VASP (PBE) predicts that Pd on Rh(100), at 440 K and 0.1 ML/s has a terrace barrier of 0.694 eV, a log10 of the islands per cm² of 12.28, a seed left bare at 1 ML of 10.7 % and an atoms swapped into the seed of 0.0 %.
VASP (PBE) gives Cu on Pd(100) at −2% strain, at 450 K and 6.2 ML/s a terrace barrier of 0.631 eV, a descent barrier of 0.490 eV, a log10 of the islands per cm² of 12.70, a seed left bare at 1 ML of 1.45 % and an atoms swapped into the seed of 0.0 %.
DFT (PBE) predicts that a homoepitaxial Rh(100) film grown at 535 K and 0.1 ML/s has a terrace barrier of 0.912 eV and a descent barrier of 1.21 eV.